First-principles data

## Ru2GaP in P21, (100) surface, 9.5 Å film
PBE results
mean nearest-neighbour distance: 2.341 Å
z_max − z_min of the slab's atomic positions: 8.732 Å
min. internuclear distance: 2.249 Å

## MgSi (0 1 0) in P-1, 17.3 Å slab
BLYP results
work function Φ: 2.87 eV

## GaAl2N3 in Cm, Hg substituting for Ga (site 2 of 2), 1 in 6
PBE results
lattice parameter along the a axis: 11.69 Å
b lattice parameter: 3.171 Å
length of lattice vector c: 7.552 Å
average distance from the impurity site to the 4 nearest atoms: 2.222 Å
volume change per atom: 2.388 %

## AlTaO4 in I41md
PBE results
remark: doubtful
electron effective mass m*: 1.20 mₑ

## Ti4Si3Ge in Fmmm, neutral Ge vacancy, 32-atom cell, from the pure elements
PET-MAD-S 1.6 (machine-learned potential) results
E_form: 1.51 eV

## Fe3Sn (0001) in P63/mmc, 8.5 Å slab
PET-OMat-S (machine-learned potential) results
surface energy per unit area: 1.45 J/m2

## BiSi3 in Im-3m
PBEsol results
calculated energy band gap: 0.00 eV

## GeSi2N4 in Pm
PET-OMAD-S (machine-learned potential) results
average volume per atom: 11.1 Å^3/atom

## BN in I-4m2, Si substituting for B, under -2% of biaxial strain in the (001) plane, 12.5% Si
PBE+D3(BJ) results
calculated width of the largest electronic gap close to EF: 3.433 eV
calculated energy of the lowest unoccupied state relative to the highest occupied state: 0.000 eV
measured: undoped BN (hexagonal, P63/mmc): band gap 6.4 eV (approximate)

## Sn2PbS2Se in Cmcm
r2SCAN+rVV10 results
heat of formation: -0.54 eV atom⁻¹

## Co3Ir (0001) in P63/mmc, 8.2 Å slab
PBE results
density of states within about 0.2 eV of the Fermi energy: 1.337 states/eV per atom
electron spin polarization in an energy window around EF: -28.33 %
largest atomic spin magnetic moment: 1.722 μ_B

## Sc2GaAlO6 in R3
PBEsol results
average volume per atom: 10.2 Å^3/atom